Simulation summary

pyrite-type magnesium ditelluride | DFT (LDA) | calculated E<sub>g</sub> 0.9 eV
h-BN (P63/mmc), -1.5% uniaxial strain along [1-100] | r2SCAN+rVV10 | calculated E<sub>g</sub> 4.1 eV [experiment: unstrained BN (hexagonal, P63/mmc): band gap 6.4 eV (approximate)]
cubic AgSe (F-43m) | PBE+D4 | calculated E<sub>g</sub> 0.0 eV
hexagonal germanium carbide (P-6m2) | HSE06@PBE | calculated E<sub>g</sub> 2.1 eV